Calculated properties

r2SCAN molecular dynamics predicts that the recoil ejection of W from the surface of clean W(110) + 7.1 Cl/nm² (W launched straight out along the surface normal, 10×W-W + 2×W-Cl bonds, 1.93 Å under the highest atom, A = 0.85 nm², T = 0 K) (remark: not checked against measurements; the free atom's calculated spin isn't the real one's) has an estimated residual outward kinetic energy of WCl after escape, for a recoil energy of 13.18 eV of 0.25 eV.